{"formula": "tetragonal Ba₄BrSbTe₂", "sg": "I4/mmm", "xc": "DFT-PBEsol", "remark": "doubtful", "average electron effective mass [m_0]": 0.34}
{"formula": "tetragonal As₅GaIn₄", "sg": "I4̄", "xc": "HISS", "average electron effective mass [m_0]": 0.04}
{"formula": "tetragonal ClLiO₂", "sg": "P4₂/ncm", "case": "freestanding sheet, 2L", "xc": "MVS", "average electron effective mass [m_0]": 0.90}
{"formula": "orthorhombic CdKMg₃P₃", "sg": "Pmm2", "xc": "DFT-PBEsol", "average electron effective mass [m_0]": 0.40}
{"formula": "monoclinic Ag₂CaLa₂SrTe₆", "sg": "Pm", "xc": "DFT (r2SCAN)", "average electron effective mass [m_0]": 0.43}
{"formula": "tetragonal Al₄SSeSi₂", "sg": "I4̄", "xc": "DFT (LDA)", "average electron effective mass [m_0]": 0.38}
{"formula": "tetragonal BrCs₂F₂I₃", "sg": "I4mm", "xc": "hybrid DFT (HSE06)", "average electron effective mass [m_0]": 0.43}
{"formula": "monoclinic AgAs₂Na₅S₈", "sg": "Pm", "xc": "DFT (r2SCAN)", "remark": "doubtful", "average electron effective mass [m_0]": 0.46}
{"formula": "triclinic CuF₁₂V₂", "sg": "P1̄", "xc": "DFT (LDA)", "remark": "doubtful", "average electron effective mass [m_0]": 7.47}
{"formula": "K2SeSO8", "sg": "P1", "xc": "mBJ", "remark": "doubtful", "average electron effective mass [m_0]": 6.05}
{"formula": "PbGeSn2Se3Te", "sg": "Amm2", "xc": "HISS", "average electron effective mass [m_0]": 0.23}
{"formula": "orthorhombic In₄Nb₂O₁₆PV", "sg": "Imm2", "xc": "DFT (r2SCAN)", "average electron effective mass [m_0]": 1.21}
{"formula": "triclinic Au₂S₃SeSnSr", "sg": "P1", "xc": "DFT (r2SCAN)", "average electron effective mass [m_0]": 0.45}
{"formula": "tetragonal Br₂K₂Na₂O", "sg": "I4/mmm", "xc": "DFT (LDA)", "average electron effective mass [m_0]": 0.33}
{"formula": "hexagonal PRbZn", "sg": "P6̄m2", "xc": "SG4", "average electron effective mass [m_0]": 0.12}
{"formula": "monoclinic HgMg₂S₂Se", "sg": "Cm", "xc": "GLLB-SC", "average electron effective mass [m_0]": 0.18}